Calculated properties

With r²SCAN+rVV10, we obtain for C7H9NO3 (P212121) an electron density-of-states effective mass of 22 m_e, a 300 K effective density of conduction-band states NC of 2.5e+21 cm^-3, an energy separation to the next conduction band of 0.00 eV, a hole effective mass mp* of 16 m_e, a density-of-states mass md* for holes of 13 m_e and a NV (300 K) of 1.2e+21 cm^-3. Calculations on CsUOBr4 (#12) with r²SCAN+rVV10 yield an electron density-of-states effective mass of 12 m_e, a 300 K effective density of conduction-band states NC of 1.1e+21 cm^-3, a CB1–CB2 separation within the CBM spin channel of 0.02 eV, a density-of-states mass md* for holes of 30 m_e, a NV (300 K) of 4.1e+21 cm^-3 and a spacing between the uppermost valence band and the next one of like spin of 0.59 eV.